Computed values

We ran LDA on perovskite SrTiO3 with 1 La for Sr and 1 Al for Ti in 8 formula units (one quasi-random cell, stress-free) (remark: not checked against measurements) and found that its energy relative to 0.875 perovskite SrTiO3 + 0.125 perovskite LaAlO3 is 16.4 meV per formula unit.